Computed values

LAK predicts that In4GaN3As2 (space group R3m) has a D(E) averaged from about 0.2 eV below to about 0.2 eV above E_F of 0.079 states/eV per atom.
PET-MAD-S 1.6 (machine-learned potential) predicts that cubic potassium tin iodide (at p = 4 GPa) (remark: without LO-TO splitting) has a maximum zone-center phonon frequency (no LO-TO splitting) of 138 cm-1.